Within rev-vdW-DF2//r²SCAN+rVV10, an inhibitor layer of butanethiol (bound by BuSH → C4H9S* + ½ H2) on bare Ru(0001) (1.57 nm² cell) (remark: r2SCAN+rVV10 missed its lab check on layers' densities and losses) is found to have a coverage-dependent reaction energy per added molecule (4.4 to 5.1 molecules per nm²) of -1.63 eV, a coverage-dependent reaction energy per added molecule (5.1 to 5.7 molecules per nm²) of -1.68 eV and a coverage-dependent reaction energy per added molecule (5.7 to 6.3 molecules per nm²) of 0.07 eV.
Within r2SCAN meta-GGA, the complex formed by interstitial O and interstitial O (O_i–O_i) in baddeleyite-type hafnium oxide (charge -2, C1 symmetry, atom: one of the defect's two O, with 1 O and 3 Hf as neighbours) is found to have a maximum eigenvalue of the atom's 3×3 on-site Hessian block (all other atoms frozen) of 33.2 eV/Å², an intermediate principal value of the onsite force-constant tensor Φ_ii (all other atoms clamped) of 20.6 eV/Å² and a smallest eigenvalue of the on-site force-constant matrix with all other atoms held fixed of 13.6 eV/Å².